compound & system & method & remark & a$_{iso}$(¹¹⁵In) [MHz] & smallest-magnitude eigenvalue of the In-115 hyperfine matrix [MHz] & ¹¹⁵In hyperfine coupling tensor principal component (intermediate in magnitude) [MHz] & principal value of A(¹¹⁵In) with the largest magnitude [MHz] \\
\hline
reduced-density amorphous InGaZnO$_4$ (ρ = 5.53 g cm⁻³) & In atom (neighbours O at 2.01, 2.14 and 2.23 Å; nearest metal Zn at 2.61 Å; 2.96 Å from the defect) with the most spin in its sphere at an O vacancy holding one H (charge 0; as H on metal; the missing O was bonded to 3 In and 1 Ga; nearest metals Ga at 1.9 Å, In at 2.6 Å, In at 2.6 Å, In at 3.2 Å and Ga at 3.2 Å) & LAK on r2SCAN geometries & not checked against measurements; a learned potential made the glass; the isotropic part lacks core polarization; this form is never the stable one in HSE06 & 4634 & 4526 & 4533 & 4843 \\